Simulation summary

- anatase (TiO$_{2}$), (110) face, 4.0 Å film: DFT-LDA ionization energy 6.26 eV [observed: TiO2 (anatase, I41/amd): ionisation energy = 7.3 eV (valence band maximum relative to vacuum)]
- LaNbO4 (Cmc21), (110) surface, 7.6 Å film: HSE06 hybrid DFT ionization energy 6.68 eV
- ZrSn$_{2}$S$_{2}$Se$_{4}$ (C2/m, no. 12), two-dimensional structure, 1 layer: r2SCAN+D3(BJ) ionization energy 6.22 eV
- Mg2CdZnO4 (I-42m), (100) surface, 7.1 Å film: DFT-LDA ionization energy 6.29 eV
- Pb$_{3}$SSe$_{2}$(010) (C2/c, no. 15), 19.2 Å film: r2SCAN meta-GGA ionization energy 4.49 eV
- Sb4SeTe5 (P2/m), sheet, 1 layer: r2SCAN+rVV10 ionization energy 5.04 eV
- Cs$_{2}$Ga$_{2}$As$_{2}$O, (110) surface slab, about 8 Å thick (on the ordered crystal's own axes), with K for the outermost Cs: DFT (PBEsol) ionization energy 3.48 eV
- SrSiAs$_{2}$, (110) surface slab, about 10 Å thick (on the ordered crystal's own axes), with P for the outermost As: WC ionization energy 3.97 eV